Calculated properties

a-In-Ga-O (cation ratio In:Ga = 2:1), In atom (bonded to 5 O at 2.08 to 2.18 Å), non-defective cell, melt-quench realization 3
functional: r²SCAN with semicore states
remark: such values missed their lab check, which had only other elements; a learned potential made the glass
quadrupole coupling C_Q of ¹¹⁵In: 240 MHz